Calculated properties

formula, system, functional, remark, mean length of the stretching bonds [Å]
α-cristobalite SiO2(101) surface with 4.9 single silanol groups per nm², "band of the O-H stretch of hydrogen-bonded OH bonded to Si (the highest in wavenumber of 3 such; one mode per cell) at the reacting site after the step O-H* + Si(nPr)(OMe)3 → O-Si(OMe)3* + C3H8, 1.6 nm² cell", rev-vdW-DF2, the product may have lower forms, 0.985
"hydroxylated monoclinic HfO2(-111), with 2.3 terminal OH and 2.3 bridging OH per nm²", "band of the O-H stretch of hydrogen-bonded OH bonded to two Hf (2 modes per cell) at the reacting site before the step O-H* + MoF6 → O-MoF5* + HF, 1.3 nm² cell", rev-vdW-DF2, "other bonds also changed, which the equation doesn't show", 1.012